1. Cd3HgSeSTe2 (space group P3m1), 1 + 1 superlattice: PBE (remark: doubtful: it includes the strain energy of another functional's geometry) formation energy from the elements -0.41 eV per atom